Simulation summary

Q: What does DFT-r2SCAN give for Cs2OsCl5Br (I4mm) (remark: doubtful: the cell's symmetry or starting geometry may have kept it from a lower structure)?
A: The DOS within ~0.2 eV of EF is 0.538 states/eV per atom and the spin polarisation near the Fermi level is -100 %.

Q: What does DFT-r2SCAN give for NiGe4 (P4/nbm) (remark: doubtful)?
A: The DOS within ~0.2 eV of EF is 0.393 states/eV per atom.

Task: estimate the DFT-r2SCAN result for a (11-20) film of AgCu2 (about 8 Å thick ({211} on the underlying cubic axes), with Al for the outermost Ag).
Answer: DOS within ~0.2 eV of EF 0.356 states/eV per atom

Q: What does DFT-HSE06 give for the (110) surface of Cs2TlMnCl6 (#225) (14.9 Å film)?
A: The DOS within ~0.2 eV of EF is 0.098 states/eV per atom, the spin polarisation near the Fermi level is 100 % and the largest local magnetic moment (spin contribution) is 4.292 μ_B.

Task: estimate the DFT (LDA) result for the (100) surface of UIrSi3 (#107) (8.2 Å film).
Answer: DOS within ~0.2 eV of EF 1.716 states/eV per atom, spin polarisation near the Fermi level 75.74 % and largest local magnetic moment (spin contribution) 1.924 μ_B

Q: What does DFT-r2SCAN give for VCu2 (#139)?
A: The DOS within ~0.2 eV of EF is 0.803 states/eV per atom and the Fermi velocity averaged over the Fermi surface is 4.159 10⁵ m/s.

Q: What does DFT-PBEsol give for the (10-10) surface of Ba2Al (P-62m) (22.7 Å film)?
A: The DOS within ~0.2 eV of EF is 1.111 states/eV per atom.

Task: estimate the BEEF-vdW result for the (10-10) surface of YbNiAl (P-62m) (22.8 Å film) (remark: doubtful).
Answer: DOS within ~0.2 eV of EF 0.567 states/eV per atom

Task: estimate the DFT-PBEsol result for CaYS2 (P63/mmc).
Answer: DOS within ~0.2 eV of EF 0.330 states/eV per atom, Voigt–Reuss–Hill shear modulus 47.17 GPa, VRH Young's modulus 117.8 GPa, C11 134.0 GPa, C12 45.25 GPa and C13 50.35 GPa

Task: estimate the AM05 result for the (101) surface of Zr4FeAg (#124) (8.4 Å film).
Answer: DOS within ~0.2 eV of EF 1.130 states/eV per atom

Task: estimate the DFT-r2SCAN result for the (010) surface of Pt6Ni5Si (Cmmm) (5.8 Å film).
Answer: DOS within ~0.2 eV of EF 0.983 states/eV per atom, spin polarisation near the Fermi level -58.87 % and largest local magnetic moment (spin contribution) 1.042 μ_B

Task: estimate the r2SCAN+rVV10 result for NbMoSe2Te2 (#8).
Answer: DOS within ~0.2 eV of EF 0.624 states/eV per atom

Q: What does HISS give for half-Heusler ZrRuSb?
A: The DOS within ~0.2 eV of EF is 1.033 states/eV per atom and the Fermi velocity averaged over the Fermi surface is 3.586 10⁵ m/s.

Task: estimate the DFT (LDA) result for BaPtSi3 (#107).
Answer: DOS within ~0.2 eV of EF 0.345 states/eV per atom

Q: What does DFT-HSE06 give for MnFe4Ni5 (P4/m)?
A: The DOS within ~0.2 eV of EF is 0.368 states/eV per atom, the spin polarisation near the Fermi level is -49.64 % and the largest local magnetic moment (spin contribution) is 3.919 μ_B.

Task: estimate the DFT-r2SCAN result for TaWS3Se (#6).
Answer: DOS within ~0.2 eV of EF 0.352 states/eV per atom